{"compound": "A-type Sc2O3(0001) surface", "system": "11.1-Å-thick slab", "method": "GGA-PBE", "electron affinity χ [eV]": 3.05}
{"compound": "Ga3P2As", "space_group": "I-4m2", "system": "(100) surface, 5.8 Å film", "method": "HSE06@PBE", "computed bandgap [eV]": 0.85}
{"compound": "tetragonal RuNiAl2", "space_group": "P4/mmm", "system": "Ir at the Ru position (Ir(Ru)), 1 out of 8", "method": "SCAN", "remark": "doubtful: it includes the strain energy of another functional's geometry", "energy of substitution [eV]": -0.91}
{"compound": "NbWSe4", "space_group": "Cm", "system": "sheet, 1 layer", "method": "DFT-LDA", "work function φ [eV]": 5.63}
{"compound": "Hf3S4Se2", "system": "sheet", "method": "MS2", "electron affinity χ [eV]": 5.12}
{"compound": "monoclinic WVS4", "space_group": "C2/m", "system": "2D form, 1L", "method": "PBE+D3(BJ)", "cleavage energy Ecl [J m-2]": 0.59}
{"compound": "hexagonal Ge3C(11-20) surface", "space_group": "P-6m2", "system": "3.6-Å-thick slab", "method": "GGA-PBE", "average nearest-neighbour interatomic distance [Å]": 2.063, "slab thickness d between the centres of the outermost atoms [Å]": 3.533, "closest atom–atom distance [Å]": 1.408}
{"compound": "cubic Fe(111) surface", "space_group": "Fm-3m", "system": "7.9-Å-thick slab", "method": "GGA-PBE", "remark": "doubtful", "electronic DOS in a window of about ±0.2 eV centered on the Fermi energy [states/eV per atom]": 2.443}
{"compound": "YSc5N6", "space_group": "C2/m", "system": "(100) surface, 13.8 Å film", "method": "GGA-PBE", "electron affinity χ [eV]": 3.71}
{"compound": "trigonal Zn3SeTe2", "space_group": "P3m1", "system": "Ga at the Zn position (Ga(Zn)) (site 5 of 6), 5.56% Ga doping", "method": "r²SCAN", "remark": "doubtful", "total magnetization of the cell [μB]": 0.343, "largest local spin magnetic moment μ_spin [μB]": 0.080}
{"compound": "3R graphite (C)", "system": "2D form, 4L", "method": "rev-vdW-DF2", "average nearest-neighbour interatomic distance [Å]": 1.423, "distance between the outermost atomic planes [Å]": 10.02, "mean interlayer distance [Å]": 3.341}
{"compound": "ScAlO3", "space_group": "R3c", "method": "PBE0", "computed max. energy gap near EF [eV]": 7.497, "computed E_LUMO − E_HOMO [eV]": 7.497}
{"compound": "tetragonal Li2MgBi", "space_group": "P4/mmm", "system": "Pb at the Bi position (Pb(Bi)), 1 out of 8", "method": "GGA-PBE", "remark": "doubtful", "electronic DOS in a window of about ±0.4 eV centered on the Fermi energy [states/eV per atom]": 0.295}
{"compound": "α-cristobalite SiO2(001) surface", "system": "8.8-Å-thick slab", "method": "PW91", "electron affinity χ [eV]": 3.92, "experiment": "SiO2 (phase not stated): electron affinity 0.9 eV"}
{"compound": "tetragonal Bi2ZnS4", "space_group": "I-42d", "method": "PBE+D3(BJ)", "harmonic average of the effective mass of holes over crystal directions [m₀]": 2.283}
{"compound": "hexagonal WTiC2(11-20) surface", "space_group": "P-6m2", "system": "7.2-Å-thick slab", "method": "GGA-PBE", "remark": "doubtful: the k-mesh, or the interpolation on it, may be too coarse", "electronic DOS in a window of about ±0.2 eV centered on the Fermi energy [states/eV per atom]": 0.525}
{"compound": "monoclinic TaNbO5", "space_group": "Pm", "system": "Mo at the Nb position (Mo(Nb)), 1 out of 4", "method": "GGA-PBE", "energy of substitution [eV]": 3.06}
{"compound": "hexagonal ScNbInC(10-10) surface", "space_group": "P6_3mc", "system": "14.1-Å-thick slab", "method": "r²SCAN", "work function φ [eV]": 3.43}
{"compound": "orthorhombic RuAsN(100) surface", "space_group": "Pmn2_1", "system": "8.5-Å-thick slab", "method": "MACE-MPA-0 (machine-learned potential)", "surface formation energy [J m-2]": 0.55}
{"compound": "tetragonal PtPd(110) surface", "space_group": "I4_1/amd", "system": "7.0-Å-thick slab", "method": "PET-OMAD-S (machine-learned potential)", "surface formation energy [J m-2]": 2.04}
{"compound": "orthorhombic HfSiO4(010) surface", "space_group": "Cmmm", "system": "13.0-Å-thick slab", "method": "HSE06@PBE", "electron affinity χ [eV]": 5.02}
{"compound": "monoclinic RbSO2F(001) surface", "space_group": "P2_1/m", "system": "13.6-Å-thick slab", "method": "GGA-PBEsol", "electron affinity χ [eV]": 2.26}
{"compound": "cubic PbSiO3", "space_group": "Pm-3m", "system": "neutral Si-on-Pb antisite (Si(Pb)), 40-atom host supercell", "method": "GGA-PBEsol", "mean outward relaxation of the nearest neighbours around the defect [Å]": -0.048, "maximum host-atom displacement [Å]": 0.048}
{"compound": "CdHgAsI", "space_group": "R3m", "method": "GGA-PBE", "unit cell dimension a [Å]": 4.591, "unit cell dimension c [Å]": 23.23}